{"formula": "HfO2(-111) (monoclinic, fluorinated, F coverage 18.3 nm⁻²)", "case": "surface Hf atom (bonded to 4 F and 4 O; 2.2 Å below the adsorbate-free surface's top heavy atom) beside intact adsorbed ZnEt2, adsorbed at an areal density of 0.76/nm²", "xc": "r2SCAN+rVV10", "remark": "the surface is metastable, as it has a lower form; a bond of the surface opens", "d_min(Hf–F) [Å]": 1.89, "maximum Hf–F bond length [Å]": 2.24, "d_min(Hf–O) [Å]": 2.10, "maximum Hf–O bond length [Å]": 2.38}